Within PBE0@PBE, NaAgBrI (R3m) is found to have a calculated minimum direct band gap of 3.813 eV.